Q: What does r²SCAN give for a (11-26) slab of CoRhS3 (R-3) (no spin)?
A: The surface energy is 1.13 J/m².

Q: What does r²SCAN give for a (152) slab of NaSbO3 (Cmcm)?
A: The surface energy is 1.18 J/m².

Q: What does r²SCAN give for a (221) slab of Mn3Co (Cmcm)?
A: The surface energy is 1.98 J/m².

Task: estimate the r²SCAN result for a (0001) slab of Fe4In2O9 (P-3c1).
Answer: surface energy 0.97 J/m²

Q: What does r²SCAN give for a (001) slab of Mo3Mn (P4/mmm)?
A: The surface energy is 2.27 J/m².

Q: What does r²SCAN give for a (01-12) slab of ZrNb2Fe5 (R3m)?
A: The surface energy is 2.52 J/m².

Task: estimate the r²SCAN result for a (01-11) slab of Cs4CI3 (R-3m).
Answer: surface energy 0.14 J/m²

Task: estimate the r²SCAN result for the (10-1) surface of MoMnC (P2/m).
Answer: surface energy 2.84 J/m²

Q: What does r²SCAN give for a (001) slab of Ir4GaAl2 (I4/mmm)?
A: The surface energy is 2.14 J/m².

Task: estimate the r²SCAN result for a (001) slab of RbPO3 (P212121).
Answer: surface energy 0.25 J/m²

Q: What does r²SCAN give for a (11-22) slab of BaAgAs (P-6m2) (another cut)?
A: The surface energy is 0.68 J/m².

Task: estimate the r²SCAN result for a (11-20) slab of KLaVWO6 (R-3).
Answer: surface energy 1.26 J/m²